First-principles data

Ta-doped Ir Σ5 (310)[001] symmetric tilt grain boundary (fcc), one solute per 0.94 nm² of boundary area
functional: r2SCAN
remark: not checked against measurements
segregation energy to the free surface, referenced to a substitutional solute in bulk Ir, most favourable site on either fracture surface (negative favours segregation): -0.32 eV

solute Mo at the coherent Ir(111)/Ru(0001) heterointerface, 0.77 nm² of interface per solute atom, supercell with 1:1 surface cells, rotation angle 0°, in-plane strains in Ru of 0.5% and 0.5%
functional: r2SCAN
remark: not checked against measurements; an idealized interface, with no sites tried inside the Ru; the conductor would break within itself first
surface segregation energy E$_{seg}$^surf relative to substitution in bulk Ir, solute on the Ir fracture surface (negative if bound): -0.33 eV